First-principles data

At the AM05 level, the lutetium indium telluride LuInTe<sub>2</sub> in I4/mcm, no. 140 (remark: doubtful: it includes the strain energy of another functional's geometry) shows an energy of formation of -0.66 eV per atom.